{"compound": "Ir4As4Te3Se", "space_group": "R3, rhombohedral", "method": "hybrid DFT (HSE06)", "calculated E_gap [eV]": 1.5}
{"compound": "AgMgCsS2", "space_group": "Cmme, orthorhombic", "system": "(010)-plane biaxial strain: +3%", "method": "hybrid DFT (HSE06)", "calculated E_gap [eV]": 3.4}